Calculated properties

crystal, symmetry, system, functional, remark, formation energy E_f [eV]
BaSrPt8B2, P6/mmm, "neutral Pt-on-B antisite, 36-atom cell, from the pure elements", r2SCAN+D3(BJ), doubtful: it includes the strain energy of another functional's geometry, 3.0
Ti3CoAl8 intermetallic, P2/m, "neutral Al-site vacancy (site 4 of 5), relative to the pure elements, supercell of 24 atoms", PBEsol, -, 2.6
LaTa6Sn6 intermetallic, P6/mmm, "neutral Ta-site vacancy, relative to the pure elements, supercell of 26 atoms", PET-OMat-S (machine-learned potential), -, 1.7
Sc3Co2Zn3 intermetallic, P-62m, "neutral Zn-site vacancy, relative to the pure elements, supercell of 24 atoms", r2SCAN+rVV10, -, 1.3